Simulation summary

At the LAK on r²SCAN geometries level, a Zn atom (neighbours O at 1.93, 1.99, 2.00 and 2.04 Å; H at 1.82 Å; nearest metal Zn at 2.86 Å; 1.82 Å from the defect) at interstitial H (charge 0; as H on metal; nearest metals Zn at 1.7 Å, Zn at 1.8 Å, Zn at 2.1 Å, Zn at 3.0 Å and Zn at 3.1 Å) in amorphous In-Zn oxide (In:Zn = 1:5) (remark: a learned potential made the glass; the structure isn't a minimum in HSE06; the isotropic part lacks core polarization; this form is never the stable one in HSE06) shows an a_iso(⁶⁷Zn) of -41.6 MHz, a principal value of A(⁶⁷Zn) with the smallest magnitude of -27.6 MHz, an intermediate-magnitude principal value of the ⁶⁷Zn hyperfine tensor of -40.0 MHz and a ⁶⁷Zn hyperfine principal value (largest in magnitude) of -57.1 MHz. According to DFT-r2SCAN, a Zn atom (neighbours O at 1.89, 1.95, 1.99 and 2.10 Å; nearest metal In at 2.98 Å; 3.66 Å from the defect) at an O vacancy holding two H (charge +1; as two H on metals; the missing O was bonded to 2 In and 1 Ga; nearest metals Ga at 1.7 Å, In at 2.0 Å, In at 2.4 Å, Ga at 3.3 Å and Zn at 3.9 Å) in amorphous InGaZnO4 of low density (4.75 g/cm³) (remark: a learned potential made the glass; the structure isn't a minimum in HSE06; the isotropic part lacks core polarization; this form is never the stable one in HSE06) has an a_iso(⁶⁷Zn) of -0.6 MHz, a principal value of A(⁶⁷Zn) with the smallest magnitude of -1.4 MHz, an intermediate-magnitude principal value of the ⁶⁷Zn hyperfine tensor of 1.4 MHz and a ⁶⁷Zn hyperfine principal value (largest in magnitude) of -1.9 MHz. At the LAK on r²SCAN geometries level, a Zn atom (neighbours O at 1.92, 1.93 and 2.03 Å; H at 1.61 Å; nearest metal Zn at 2.64 Å; 1.61 Å from the defect) at an O vacancy holding two H (charge +1; as two H on metals; the missing O was bonded to 2 In and 2 Zn; nearest metals Zn at 1.8 Å, Zn at 2.4 Å, In at 2.5 Å, In at 2.6 Å and Zn at 2.7 Å) in a-In-Zn-O (cation ratio In:Zn = 1:3) (remark: a learned potential made the glass; the structure isn't a minimum in HSE06; the isotropic part lacks core polarization; this form is never the stable one in HSE06) shows an a_iso(⁶⁷Zn) of 23.5 MHz, a principal value of A(⁶⁷Zn) with the smallest magnitude of 19.1 MHz, an intermediate-magnitude principal value of the ⁶⁷Zn hyperfine tensor of 21.4 MHz and a ⁶⁷Zn hyperfine principal value (largest in magnitude) of 30.1 MHz. At the DFT-r2SCAN level, a Zn atom (neighbours O at 1.88, 1.97 and 2.03 Å; nearest metal Ga at 2.74 Å; 1.54 Å from the defect) at an O vacancy (charge +1; the missing O was bonded to 2 Ga and 1 Zn; nearest metals Zn at 1.5 Å, Ga at 1.8 Å, Ga at 3.0 Å, Ga at 3.1 Å and Ga at 3.3 Å) in a-Ga-Zn-O (cation ratio Ga:Zn = 1:1) (remark: not checked against measurements; a learned potential made the glass; the isotropic part lacks core polarization; this form is never the stable one in HSE06) shows an a_iso(⁶⁷Zn) of 166 MHz, a principal value of A(⁶⁷Zn) with the smallest magnitude of 157 MHz, an intermediate-magnitude principal value of the ⁶⁷Zn hyperfine tensor of 160 MHz and a ⁶⁷Zn hyperfine principal value (largest in magnitude) of 182 MHz. According to HSE06 on r²SCAN geometries, a Zn atom (neighbours O at 1.90, 1.93, 1.99 and 2.00 Å; nearest metal Zn at 2.74 Å; 4.1 Å from the defect) at an O vacancy holding one H (charge 0; as H on metal; the missing O was bonded to 1 Ga and 3 Zn; nearest metals Ga at 1.7 Å, Zn at 2.0 Å, Zn at 2.0 Å, Zn at 2.2 Å and Zn at 3.1 Å) in a-Ga-Zn-O (cation ratio Ga:Zn = 1:5) (remark: not checked against measurements; a learned potential made the glass; the isotropic part lacks core polarization; this form is never the stable one in HSE06) has an a_iso(⁶⁷Zn) of 10.5 MHz, a principal value of A(⁶⁷Zn) with the smallest magnitude of 9.8 MHz, an intermediate-magnitude principal value of the ⁶⁷Zn hyperfine tensor of 10.0 MHz and a ⁶⁷Zn hyperfine principal value (largest in magnitude) of 11.7 MHz. At the DFT-r2SCAN level, a Zn atom (neighbours O at 1.91, 1.98 and 1.99 Å; nearest metal Ga at 2.71 Å; 2.99 Å from the defect) at an O vacancy holding one H (charge 0; as H on metal; the missing O was bonded to 2 Ga and 2 Zn; nearest metals Zn at 1.4 Å, Ga at 1.9 Å, Ga at 2.3 Å, Zn at 2.6 Å and Zn at 3.0 Å) in amorphous In-Ga-Zn-O (In:Ga:Zn = 1:1:4) (remark: not checked against measurements; a learned potential made the glass; the isotropic part lacks core polarization; this form is never the stable one in HSE06) shows an a_iso(⁶⁷Zn) of 189 MHz, a principal value of A(⁶⁷Zn) with the smallest magnitude of 175 MHz, an intermediate-magnitude principal value of the ⁶⁷Zn hyperfine tensor of 182 MHz and a ⁶⁷Zn hyperfine principal value (largest in magnitude) of 210 MHz. According to LAK on r²SCAN geometries, a Zn atom (neighbours O at 1.94, 1.95, 1.97 and 1.99 Å; nearest metal Ga at 2.83 Å; 2.58 Å from the defect) at interstitial H (charge 0; as H on metal; nearest metals Zn at 1.8 Å, Zn at 1.8 Å, Zn at 2.0 Å, Zn at 2.6 Å and Ga at 2.8 Å) in a-Ga-Zn-O (cation ratio Ga:Zn = 1:2) (remark: a learned potential made the glass; the structure isn't a minimum in HSE06; the isotropic part lacks core polarization; this form is never the stable one in HSE06) has an a_iso(⁶⁷Zn) of -9.3 MHz, a principal value of A(⁶⁷Zn) with the smallest magnitude of -8.8 MHz, an intermediate-magnitude principal value of the ⁶⁷Zn hyperfine tensor of -9.1 MHz and a ⁶⁷Zn hyperfine principal value (largest in magnitude) of -9.9 MHz. At the DFT-r2SCAN level, a Zn atom (neighbours O at 1.93, 1.98, 2.09 and 2.25 Å; nearest metal Zn at 2.87 Å; 1.9 Å from the defect) at an O vacancy (charge +1; the missing O was bonded to 1 In and 2 Zn; nearest metals Zn at 1.9 Å, In at 2.0 Å, Zn at 2.4 Å, Zn at 2.8 Å and In at 3.4 Å) in amorphous In-Ga-Zn-O (In:Ga:Zn = 1:1:2) (remark: not checked against measurements; a learned potential made the glass; the isotropic part lacks core polarization; this form is never the stable one in HSE06) shows an a_iso(⁶⁷Zn) of 59.9 MHz, a principal value of A(⁶⁷Zn) with the smallest magnitude of 52.5 MHz, an intermediate-magnitude principal value of the ⁶⁷Zn hyperfine tensor of 57.4 MHz and a ⁶⁷Zn hyperfine principal value (largest in magnitude) of 69.9 MHz. At the DFT-r2SCAN level, a Zn atom (neighbours O at 1.95, 1.96, 1.96 and 2.13 Å; nearest metal Ga at 2.88 Å; 3.63 Å from the defect) at an O vacancy (charge +1; the missing O was bonded to 1 In, 2 Ga and 1 Zn; nearest metals Ga at 1.7 Å, Zn at 1.9 Å, In at 2.5 Å, Ga at 2.7 Å and Ga at 3.0 Å) in amorphous In-Ga-Zn-O (In:Ga:Zn = 1:3:6) (remark: not checked against measurements; a learned potential made the glass; it may ionize in a larger cell; the isotropic part lacks core polarization; this form is never the stable one in HSE06) shows an a_iso(⁶⁷Zn) of 34.1 MHz, a principal value of A(⁶⁷Zn) with the smallest magnitude of 33.4 MHz, an intermediate-magnitude principal value of the ⁶⁷Zn hyperfine tensor of 33.7 MHz and a ⁶⁷Zn hyperfine principal value (largest in magnitude) of 35.3 MHz. According to LAK on r²SCAN geometries, a Zn atom (neighbours O at 1.93, 1.94, 2.05 and 2.05 Å; H at 1.87 Å; nearest metal Zn at 2.85 Å; 1.87 Å from the defect) at interstitial H (charge 0; as H on metal; nearest metals Zn at 1.7 Å, Zn at 1.9 Å, Zn at 2.5 Å, Zn at 3.1 Å and Zn at 3.1 Å) in a-In-Zn-O (cation ratio In:Zn = 1:1) (remark: a learned potential made the glass; the structure isn't a minimum in HSE06; the isotropic part lacks core polarization; this form is never the stable one in HSE06) has an a_iso(⁶⁷Zn) of -39.9 MHz, a principal value of A(⁶⁷Zn) with the smallest magnitude of -31.5 MHz, an intermediate-magnitude principal value of the ⁶⁷Zn hyperfine tensor of -35.8 MHz and a ⁶⁷Zn hyperfine principal value (largest in magnitude) of -52.4 MHz. According to HSE06 on r²SCAN geometries, a Zn atom (neighbours O at 1.96, 1.99, 2.04 and 2.11 Å; nearest metal Ga at 2.96 Å; 4.58 Å from the defect) at an O vacancy (charge +1; the missing O was bonded to 1 In and 2 Ga; nearest metals Ga at 1.8 Å, Ga at 2.3 Å, In at 3.3 Å, In at 3.3 Å and Ga at 3.5 Å) in amorphous In-Ga-Zn-O (In:Ga:Zn = 1:2:1) (remark: not checked against measurements; a learned potential made the glass; the isotropic part lacks core polarization; this form is never the stable one in HSE06) has an a_iso(⁶⁷Zn) of 8.2 MHz, a principal value of A(⁶⁷Zn) with the smallest magnitude of 8.0 MHz, an intermediate-magnitude principal value of the ⁶⁷Zn hyperfine tensor of 8.2 MHz and a ⁶⁷Zn hyperfine principal value (largest in magnitude) of 8.5 MHz. At the LAK on r²SCAN geometries level, a Zn atom (neighbours O at 1.89, 1.89 and 1.92 Å; H at 1.77 Å; nearest metal Zn at 2.79 Å; 1.77 Å from the defect) at interstitial H (charge 0; as H on metal; nearest metals Zn at 1.8 Å, Zn at 1.8 Å, Zn at 1.8 Å, In at 2.9 Å and Zn at 3.3 Å) in amorphous In-Ga-Zn-O (In:Ga:Zn = 5:1:6) (remark: a learned potential made the glass; the structure isn't a minimum in HSE06; the isotropic part lacks core polarization; this form is never the stable one in HSE06) shows an a_iso(⁶⁷Zn) of -24.5 MHz, a principal value of A(⁶⁷Zn) with the smallest magnitude of -13.9 MHz, an intermediate-magnitude principal value of the ⁶⁷Zn hyperfine tensor of -23.3 MHz and a ⁶⁷Zn hyperfine principal value (largest in magnitude) of -36.3 MHz. At the DFT-r2SCAN level, a Zn atom (neighbours O at 1.86, 1.98, 2.03 and 2.08 Å; nearest metal Ga at 2.67 Å; 4.87 Å from the defect) at an O vacancy holding one H (charge 0; as H on metal; the missing O was bonded to 3 Ga; nearest metals Ga at 1.6 Å, Ga at 1.8 Å, Ga at 2.0 Å, Ga at 3.5 Å and Ga at 3.5 Å) in a-Ga-Zn-O (cation ratio Ga:Zn = 5:1) (remark: not checked against measurements; a learned potential made the glass; the structure isn't a minimum in HSE06; the isotropic part lacks core polarization; this form is never the stable one in HSE06) shows an a_iso(⁶⁷Zn) of 14.6 MHz, a principal value of A(⁶⁷Zn) with the smallest magnitude of 13.7 MHz, an intermediate-magnitude principal value of the ⁶⁷Zn hyperfine tensor of 14.1 MHz and a ⁶⁷Zn hyperfine principal value (largest in magnitude) of 15.9 MHz. According to DFT-r2SCAN, a Zn atom (neighbours O at 1.93, 1.99, 1.99, 2.12 and 2.45 Å; nearest metal Zn at 2.86 Å; 5.49 Å from the defect) at an O vacancy holding one H (charge 0; as H on metal; the missing O was bonded to 1 In and 3 Ga; nearest metals Ga at 1.7 Å, In at 2.2 Å, Ga at 2.3 Å, Ga at 2.4 Å and Ga at 3.0 Å) in amorphous In-Ga-Zn-O (In:Ga:Zn = 1:3:2) (remark: not checked against measurements; a learned potential made the glass; the isotropic part lacks core polarization; this form is never the stable one in HSE06) has an a_iso(⁶⁷Zn) of 7.5 MHz, a principal value of A(⁶⁷Zn) with the smallest magnitude of 6.9 MHz, an intermediate-magnitude principal value of the ⁶⁷Zn hyperfine tensor of 7.0 MHz and a ⁶⁷Zn hyperfine principal value (largest in magnitude) of 8.5 MHz. According to LAK on r²SCAN geometries, a Zn atom (neighbours O at 1.96, 1.99, 2.08 and 2.32 Å; nearest metal Ga at 2.78 Å; 1.64 Å from the defect) at an O vacancy (charge +1; the missing O was bonded to 2 Ga and 1 Zn; nearest metals Zn at 1.6 Å, Ga at 1.7 Å, Ga at 2.7 Å, Ga at 3.2 Å and Ga at 3.5 Å) in a-Ga-Zn-O (cation ratio Ga:Zn = 2:1) (remark: not checked against measurements; a learned potential made the glass; the isotropic part lacks core polarization; this form is never the stable one in HSE06) has an a_iso(⁶⁷Zn) of 117 MHz, a principal value of A(⁶⁷Zn) with the smallest magnitude of 108 MHz, an intermediate-magnitude principal value of the ⁶⁷Zn hyperfine tensor of 109 MHz and a ⁶⁷Zn hyperfine principal value (largest in magnitude) of 135 MHz. At the DFT-r2SCAN level, a Zn atom (neighbours O at 1.86, 1.86 and 1.98 Å; nearest metal Zn at 3.01 Å; 2.18 Å from the defect) at an O vacancy (charge +1; the missing O was bonded to 2 In, 1 Ga and 1 Zn; nearest metals In at 1.9 Å, Zn at 2.2 Å, Ga at 2.3 Å, In at 2.8 Å and Zn at 3.7 Å) in amorphous In-Ga-Zn-O (In:Ga:Zn = 2:1:3) (remark: not checked against measurements; a learned potential made the glass; the isotropic part lacks core polarization; this form is never the stable one in HSE06) shows an a_iso(⁶⁷Zn) of 3.1 MHz, a principal value of A(⁶⁷Zn) with the smallest magnitude of 0.7 MHz, an intermediate-magnitude principal value of the ⁶⁷Zn hyperfine tensor of -2.3 MHz and a ⁶⁷Zn hyperfine principal value (largest in magnitude) of 10.9 MHz. According to LAK on r²SCAN geometries, a Zn atom (neighbours O at 1.95, 1.99, 2.00 and 2.05 Å; H at 1.69 Å; nearest metal Zn at 2.96 Å; 1.69 Å from the defect) at interstitial H (charge 0; as H on metal; nearest metals Zn at 1.7 Å, In at 2.0 Å, Zn at 3.1 Å, In at 3.2 Å and Ga at 3.3 Å) in amorphous In-Ga-Zn oxide (In:Ga:Zn = 2:1:2) (remark: a learned potential made the glass; the structure isn't a minimum in HSE06; the isotropic part lacks core polarization; this form is never the stable one in HSE06) has an a_iso(⁶⁷Zn) of -52.7 MHz, a principal value of A(⁶⁷Zn) with the smallest magnitude of -31.0 MHz, an intermediate-magnitude principal value of the ⁶⁷Zn hyperfine tensor of -52.1 MHz and a ⁶⁷Zn hyperfine principal value (largest in magnitude) of -75.0 MHz.